Task: estimate the r²SCAN ΔSCF on r²SCAN+rVV10 geometries result for an O atom (bonded to O, and to 2 Cu of the surface; one of 2 alike) of intact adsorbed O2 on clean Cu(100) (surface coverage 0.99 nm⁻²) (remark: not checked against measurements).
Answer: XPS chemical shift of O 1s vs. O bonded to 2 H in H₂O(g) (adsorbate-free surface work function added) -4.88 eV, O 1s binding-energy shift excluding final-state relaxation, with the pre-adsorption surface work function added (reference: O bonded to 2 H in gas-phase H₂O) 1.23 eV and final-state (FS) term of the O 1s CLS (ref. O bound to 2 H in H₂O gas, adsorbate-free surface WF added) -6.11 eV

Q: What does PBEsol ΔSCF on HSE06 geometries give for an O atom (bonded to 3 Hf at 2.01 to 2.21 Å; 2.9 Å from the defect's centre; 2.9 Å into the amorphous HfO2 from the SiO2/HfO2 interface nearest the channel's upper face) at an O vacancy (charge 0; 3.5 Å into the amorphous HfO2 from the SiO2/HfO2 interface nearest the channel's upper face) in a stack of HfO₂/SiO₂ gate stack on Si(110) (remark: atoms' shifts narrowly missed their lab check; one small model of the interface; includes this model's interface dipole)?
A: The relaxation (final-state) component of the O 1s BE shift with respect to the mean line in the undefected amorphous SiO₂ on the channel's upper face is -1.39 eV.

Task: estimate the r²SCAN on r²SCAN+rVV10 geometries result for a surface Ru atom (bonded to 9 Ru, and to Ti of the adsorbate; level with the adsorbate-free surface's top heavy atom) beside intact adsorbed TiI4 on clean Ru(0001) (surface coverage 0.99 nm⁻²) (remark: partly dissociated, with a bond stretched by over 18%; at best metastable, as a reacted form is lower).
Answer: ground-state Bader charge of Ru -0.34 e and final-state partial charge on Ru from Bader analysis, including the charge of the core hole -0.59 e

Task: estimate the rev-vdW-DF2//r²SCAN+rVV10 result for initially bare Ir(100), after adsorbing 0.9 O per nm² (1.18 nm² cell) (remark: r2SCAN+rVV10 missed its lab check on level shifts).
Answer: WF 5.87 eV and Δφ vs. the unmodified surface 0.07 eV